DD-PBE0 on HSE06 geometries run on β-Ga2O3 in C2/m, Ca on Ga's site next to a vacancy of O, charge +2, spin 1/2, on the Ga site with 4 O at a mean 1.84 Å and the O site with 3 Ga at a mean 1.91 Å, about C1 symmetry, nucleus: Ga with 4 O at 1.81 to 1.90 Å, 1.9 Å from the atom with the most spin (remark: the isotropic part lacks core polarization) finished: Fermi contact term for ⁶⁹Ga = -72.6 MHz, axial hyperfine coupling constant b of ⁶⁹Ga (with A∥ = a + 2b) = -1.24 MHz
PBEsol on HSE06 geometries run on hexagonal gallium nitride, Auᵢ defect, charge +2, spin 1/2, about Cs symmetry, nucleus: Ga with 4 N at 1.89 to 1.93 Å, 1.89 Å from the atom with the most spin, mean of 2 alike (remark: the isotropic part lacks core polarization) finished: Fermi contact term for ⁶⁹Ga = -62.5 MHz, axial hyperfine coupling constant b of ⁶⁹Ga (with A∥ = a + 2b) = 1.88 MHz
PBEsol on HSE06 geometries run on zincblende gallium phosphide, Te_P–V_Ga complex, charge +1, spin 3/2, about C3v symmetry, nucleus: Ga with 4 P at 2.35 to 2.37 Å, 2.36 Å from the atom with the most spin, mean of 3 alike (remark: the ground state is unsure; not a gapped ground state in this method; the isotropic part lacks core polarization) finished: Fermi contact term for ⁶⁹Ga = -7.33 MHz, axial hyperfine coupling constant b of ⁶⁹Ga (with A∥ = a + 2b) = 1.55 MHz
PBEsol on HSE06 geometries run on zincblende gallium arsenide, As_Ga–Be_Ga complex, charge 0, spin 1/2, about Cs symmetry, nucleus: Ga with 4 As at 2.45 to 2.46 Å, 14.16 Å from the atom with the most spin (remark: the isotropic part lacks core polarization) finished: Fermi contact term for ⁶⁹Ga = 43.5 MHz, axial hyperfine coupling constant b of ⁶⁹Ga (with A∥ = a + 2b) = -0.57 MHz